{"formula": "ZrTiO4 (zirconium titanate)", "sg": "P2/c, #13", "case": "(001) surface, 10.3 Å thick layer", "xc": "LDA", "ionization potential [eV]": 6.49}
{"formula": "HfZrO4 (hafnium zirconate)", "sg": "Pc, #7", "case": "neutral oxygen vacancy defect (Vac_O) (site 1 of 4), relative to the pure elements, supercell of 24 atoms", "xc": "LDA", "ΔEf [eV]": 6.90}